IrRhPd2 in C2/m (-3% uniaxial strain along [001]) was studied in MACE-MPA-0 (machine-learned potential), where its E$_{strain}$ equals 13.24 meV per atom and its stress along the uniaxial loading direction (positive for tension) equals -9.638 GPa.
Within GGA-PBE, Ag5CuSn2 in Pm is found to have a mean atomic volume of 18.7 Å3/atom.
Ni$_{2}$PtPd in P4/mmm was studied in GGA-PBEsol, where its net spin moment equals 0.56 μB per atom.
Within r²SCAN, HfMoCN in P3m1 (-3.6% biaxial strain in the (0001) plane) is found to have a mean density of states in a window of roughly ±0.2 eV centred on E$_{F}$ of 0.795 states/eV per atom, a Fermi velocity averaged over the Fermi surface of 2.990 10⁵ m/s, an E$_{strain}$ of 27.78 meV per atom and an avg. in-plane stress (+ = tension) of -9.674 GPa.